Simulation summary

DFT (r2SCAN) gives Y6Mg5In [Cmmm] a resistivity times mean free path along worst axis of 21.3 ×10⁻¹⁶ Ω m².